Calculated properties

Q: What does DFT (r2SCAN) give for Li₂CdSiTe₃Se (space group Cm) (remark: doubtful)?
A: The orientationally averaged effective hole mass (harmonic average) is 0.798 m0.

Task: estimate the hybrid DFT (HSE06) result for a neutral Lu vacancy in C15 LuRh2 (space group Fd-3m) (24-atom cell, Lu-rich) (remark: doubtful: it includes the strain energy of another functional's geometry).
Answer: E_f 3.02 eV

Task: estimate the vdW-DF2 result for N_{S} (next to 2 S) in KTlS₃ (space group Cc) (1/18 substitution).
Answer: total magnetization of the cell 1 μB and largest atomic spin magnetic moment 0.471 μB

Q: What does DFT-PBEsol give for Ca₂Pd₆Ga (space group C2/m)?
A: The volume per atom is 17.6 Å³/atom.

Task: estimate the DFT-PBEsol result for Pd_{Rh} in IrRhNi₂ (space group I-4m2) (1/9 substitution).
Answer: D(E) averaged from about 0.4 eV below to about 0.4 eV above EF 1.370 states/eV per atom

Task: estimate the hybrid DFT (HSE06) result for Mo-site vanadium in a sheet of Cu₂MoSe₄ (1/4 substitution).
Answer: E_vac − E_VBM 5.93 eV

Q: What does r2SCAN+D3(BJ)-ATM+SOC give for Mg₆In₂N(111) (space group Fm-3m) (thickness t = 5.1 Å)?
A: The calculated band gap is 0.00 eV.

Q: What does MACE-MPA-0 (machine-learned potential) give for YMoAs₃ (space group P2₁/m)?
A: The highest zone-center phonon frequency of the computed cell is 231.4 1/cm.

Task: estimate the HISS result for neutral Nᵢ in CrTi₂NbN₄ (space group R3m) (supercell of 32 atoms).
Answer: largest atomic spin magnetic moment 2.501 μB

Q: What does r2SCAN+D3(BJ) give for neutral V_{Hf} (site 4 of 4) in Hf₄SnS₇Se₃ (space group P3m1) (supercell of 45 atoms)?
A: The average displacement of first-nearest-neighbor atoms away from the defect site is 0.397 Å and the largest host-atom relaxation distance is 0.789 Å.

Q: What does DFT-PBEsol give for CeCoSb₂(101) (space group P4/nmm) (thickness t = 7.8 Å)?
A: The total magnetic moment per atom is 0.15 μ_B/atom.

Task: estimate the hybrid DFT (HSE06) result for DyNi₂Ge₂ (space group I4/mmm).
Answer: D(E) averaged from about 0.4 eV below to about 0.4 eV above EF 0.438 states/eV per atom, spin polarization around the Fermi energy -6.47 % and largest atomic spin magnetic moment 5.069 μB

Q: What does DFT (r2SCAN) give for BaSiTe₃(100) (space group P-1) (thickness t = 16.9 Å)?
A: The electron affinity (EA) is 3.42 eV.

Task: estimate the MACE-MPA-0+D3(BJ) (machine-learned potential) result for CdPbTa2O7 (space group Imma).
Answer: Voigt–Reuss–Hill shear modulus 84.59 GPa, Young's modulus E in the Hill approximation 217.4 GPa, highest zone-center phonon frequency of the computed cell 878.9 1/cm, ΔE_mix vs. Fd-3m Pb₂Ta₂O₇ and Fd-3m Cd₂Ta₂O₇ -20.73 meV atom⁻¹, νH 0.285 and longitudinal wave speed cL in a polycrystal 5.649 km/s

Task: estimate the hybrid DFT (HSE06) result for cubic elpasolite Cs₂KInCl₆.
Answer: calculated Eg (direct) 5.051 eV

Q: What does DFT (r2SCAN) give for neutral V_{As} (4-fold site) in BaPt₂As₂ (space group I4/mmm) (supercell of 30 atoms)?
A: The D(E) averaged from about 0.4 eV below to about 0.4 eV above EF is 0.399 states/eV per atom.

Q: What does WC give for Ga₂NAs(11-20) (space group R3m) (thickness t = 5.4 Å)?
A: The electron affinity (EA) is 4.55 eV.

Q: What does DFT (r2SCAN) give for a neutral F interstitial in RbCdIrCl6 (space group P312) (27-atom cell)?
A: The total magnetization of the cell is 1 μB and the largest atomic spin magnetic moment is 0.246 μB.

Task: estimate the PBEsol+U result for S_{N} in uranium nitride chloride (UNCl) (space group P4/nmm) (1/8 substitution).
Answer: total magnetization of the cell 17 μB and largest atomic spin magnetic moment 2.222 μB

Q: What does DFT-PBEsol give for Te_{Br} in potassium tetrabromoplatinate(II) (K₂PtBr₄) (space group P4/mmm) (1/16 substitution) (remark: doubtful)?
A: The calculated largest Eg near the Fermi energy is 0.668 eV.

Q: What does vdW-DF2 give for CuAl₂AsSe₂ (space group I-4m2) (remark: doubtful: it includes the strain energy of another functional's geometry)?
A: The E_form is -0.66 eV per atom.

Task: estimate the B3LYP result for KC₂N₂I (space group C2/m).
Answer: calculated largest Eg near the Fermi energy 6.053 eV and calculated highest occupied to lowest unoccupied eigenvalue gap 6.053 eV

Q: What does BEEF-vdW give for an isolated sheet of ZrBrCl (space group R3m) (1L nanosheet)?
A: The orientationally averaged effective hole mass (harmonic average) is 0.476 m0.

Task: estimate the DFT (r2SCAN) result for Si_{C} in Ti₃AuC (space group Pm-3m) (1/8 substitution).
Answer: unit cell dimension a 4.210 Å, average distance from the impurity site to the 6 nearest atoms 2.281 Å and atomic volume change ΔΩ/Ω0 3.429 %